Ba4NiSe3 (I4/mmm) was studied in DFT-HSE06, where its computed band gap equals 1.71 eV.